{"formula": "Ni7PtSi8", "sg": "P-1, #2", "xc": "r2SCAN+rVV10", "formation energy [eV/atom]": -0.51}
{"formula": "Ge4Se3S", "sg": "Pm", "xc": "DFT-HSE06", "formation energy [eV/atom]": -0.21}
{"formula": "Pt5ZnAs", "sg": "P4/mmm", "xc": "r2SCAN+rVV10", "formation energy [eV/atom]": -0.34}
{"formula": "V3MoRu2", "sg": "P-3m1, #164", "xc": "DFT-r2SCAN", "formation energy [eV/atom]": -0.32}
{"formula": "ordered Hg0.25Zn0.75S", "sg": "I-42m, #121", "xc": "r2SCAN+rVV10", "formation energy [eV/atom]": -0.78}
{"formula": "SrCrO4", "sg": "I4_1/a, #88", "xc": "r2SCAN+U", "formation energy [eV/atom]": -2.47, "measured": "SrCrO4 (monoclinic, P21/c): formation enthalpy = -1435 kJ/mol"}
{"formula": "LiMnPO4", "sg": "Pnma, #62", "xc": "r2SCAN+U", "formation energy [eV/atom]": -2.53}
{"formula": "HoPdIn", "sg": "P-62m", "xc": "DFT-r2SCAN", "formation energy [eV/atom]": -0.92}
{"formula": "Lu2Ni2Pb", "sg": "Cmmm, #65", "xc": "DFT-r2SCAN", "formation energy [eV/atom]": -0.51}
{"formula": "Rb6SeI4", "sg": "R-3c", "xc": "DFT-r2SCAN", "formation energy [eV/atom]": -1.55}
{"formula": "HgZn2Te2Se", "sg": "Cmc2_1, #36", "xc": "r2SCAN+rVV10", "formation energy [eV/atom]": -0.46}
{"formula": "SrAs3", "sg": "C2/m, #12", "xc": "DFT-HSE06", "formation energy [eV/atom]": -0.66}
{"formula": "CaAl2Se4", "sg": "Cccm, #66", "xc": "r2SCAN+rVV10", "formation energy [eV/atom]": -1.40}
{"formula": "ordered Sn0.5Si0.5O2", "sg": "Cmcm, #63", "xc": "DFT-r2SCAN", "formation energy [eV/atom]": -2.33}
{"formula": "Ba15CdO4F24", "sg": "Cm", "xc": "DFT-r2SCAN", "formation energy [eV/atom]": -3.79}
{"formula": "Ba16Hf7TiO32", "sg": "P4/mmm, #123", "xc": "PBE0", "formation energy [eV/atom]": -3.23}
{"formula": "Lu8Bi7TaO32", "sg": "C2, #5", "xc": "r2SCANh", "formation energy [eV/atom]": -2.33}
{"formula": "Cd8Zn8Te12Se3S", "sg": "C2", "xc": "HSEsol", "formation energy [eV/atom]": -0.61}
{"formula": "TlSe-type InGaSe2", "sg": "I4/mcm", "xc": "DFT-r2SCAN", "formation energy [eV/atom]": -0.59}
{"formula": "Ca2PtN2", "sg": "I4/mmm, #139", "xc": "DFT-r2SCAN", "formation energy [eV/atom]": -0.86}
{"formula": "CdAlSbTe", "sg": "R3m, #160", "xc": "r2SCAN+rVV10", "formation energy [eV/atom]": -0.36}
{"formula": "MgAl28O42", "sg": "R-3, #148", "case": "NSP calculation", "xc": "DFT-r2SCAN", "formation energy [eV/atom]": -3.14}
{"formula": "Mn3TeO6", "sg": "R-3, #148", "xc": "r2SCAN+U", "formation energy [eV/atom]": -1.80}
{"formula": "Ba2ZnSb2", "sg": "Ibam", "xc": "DFT-r2SCAN", "formation energy [eV/atom]": -1.08}